Computed values

| Compound | Symmetry | Case | Theory | Remark | Formation energy [eV] |
|---|---|---|---|---|---|
| VO | P4/nmm, no. 129 | neutral point defect H_i, 32-atom host supercell, O-rich regime | AM05 | doubtful: it includes the strain energy of another functional's geometry | 1.34 |
| La3YGa4 | P4/mmm, no. 123 | neutral point defect V_Y, 32-site supercell, all Δμ = 0 relative to the elemental phases | vdW-DF2 | doubtful: it includes the strain energy of another functional's geometry | 1.78 |
| La3PSe2 | C2/m, no. 12 | neutral point defect Se_P, 36-site supercell, all Δμ = 0 relative to the elemental phases | DFT-r2SCAN | - | -0.56 |
| Sc5SiTe5 | P-1, no. 2 | neutral point defect V_Sc (site 2 of 3), 33-site supercell, all Δμ = 0 relative to the elemental phases | DFT-r2SCAN | - | 3.18 |